DFT results

r2SCAN run on VInCaF6 [P312], neutral interstitial calcium, 27-atom cell finished: total spin moment per cell = 8 Bohr magnetons, maximum atom-resolved spin moment = 2.547 Bohr magnetons
r2SCAN+D3(BJ)-ATM run on InAgSe2 [R-3m], substitutional vanadium on the silver site, 1 in 7 (remark: doubtful: the moment doesn't fit the electron count, so bands are partly filled on this k-mesh) finished: total spin moment per cell = 2.969 Bohr magnetons, maximum atom-resolved spin moment = 2.641 Bohr magnetons
PBEsol+U run on VInO4 [Pnc2], neutral antisite indium on the vanadium sublattice, 24-atom cell finished: total spin moment per cell = 2 Bohr magnetons, maximum atom-resolved spin moment = 0.226 Bohr magnetons
PBEsol+D3(BJ) run on Al4Ga2P3As3 [P3m1], substitutional mercury on the aluminum site (site 4 of 4), 1 in 16 (remark: doubtful: the moment doesn't fit the electron count, so bands are partly filled on this k-mesh) finished: total spin moment per cell = 0.556 Bohr magnetons, maximum atom-resolved spin moment = 0.053 Bohr magnetons
r2SCAN+rVV10 run on MoCuO4-III [P-1], substitutional rhenium on the copper site, 1 in 4 (remark: not the ground state; doubtful: the run may have ended in a false, metastable or unconverged electronic or spin state) finished: total spin moment per cell = 3.997 Bohr magnetons, maximum atom-resolved spin moment = 1.447 Bohr magnetons
BLYP run on AlAgSe2 [P42/m], substitutional silicon on the aluminum site, 1 in 8 finished: total spin moment per cell = 0.996 Bohr magnetons, maximum atom-resolved spin moment = 0.170 Bohr magnetons
BLYP+D3 run on In5GaP3Sb3 [P3m1], Sn substituting for Sb (site 1 of 3), 1 in 9 (remark: doubtful) finished: total spin moment per cell = 0.408 Bohr magnetons, maximum atom-resolved spin moment = 0.094 Bohr magnetons
HSE06 run on GeSb2Te4 [R3m], substitutional ruthenium on the antimony site (site 2 of 2), 1 in 8 (remark: doubtful) finished: total spin moment per cell = 0.250 Bohr magnetons, maximum atom-resolved spin moment = 0.060 Bohr magnetons
PBEsol run on Ba2RuO2Se2 [C2/m], As substituting for Se, 12.5% As finished: total spin moment per cell = 7 Bohr magnetons, maximum atom-resolved spin moment = 1.106 Bohr magnetons
r2SCAN+rVV10 run on α-CdP2, substitutional iron on the cadmium site, 25% Fe finished: total spin moment per cell = 4 Bohr magnetons, maximum atom-resolved spin moment = 3.234 Bohr magnetons
PBEsol run on Ba2MgMoO6 [Fm-3m], Sb substituting for Mg, 1 in 4 (remark: doubtful: the moment doesn't fit the electron count, so bands are partly filled on this k-mesh) finished: total spin moment per cell = 2.484 Bohr magnetons, maximum atom-resolved spin moment = 0.575 Bohr magnetons
r2SCAN+D4 run on AuRb3I2 [I4/mmm], neutral vacant rubidium site (next to 4 Au and 2 I), 30-atom cell finished: total spin moment per cell = 1 Bohr magnetons, maximum atom-resolved spin moment = 0.098 Bohr magnetons
r2SCAN run on CsClF2 [C2/m], neutral F vacancy, 32-atom cell finished: total spin moment per cell = 1 Bohr magnetons, maximum atom-resolved spin moment = 0.466 Bohr magnetons
PBEsol run on SbTeCl, neutral antisite tellurium on the chlorine sublattice in a sheet, 36-atom cell finished: total spin moment per cell = 0.998 Bohr magnetons, maximum atom-resolved spin moment = 0.184 Bohr magnetons
HLE16 run on Al3P2As [P-4m2], substitutional lead on the aluminum site (site 4 of 4), 1 in 24 (remark: doubtful) finished: total spin moment per cell = 0.118 Bohr magnetons, maximum atom-resolved spin moment = 0.013 Bohr magnetons
PBEsol+D3(BJ) run on Na2CaSnBr6 [R3], Mg substituting for Na (site 2 of 2), 1 in 6 finished: total spin moment per cell = 1 Bohr magnetons, maximum atom-resolved spin moment = 0.702 Bohr magnetons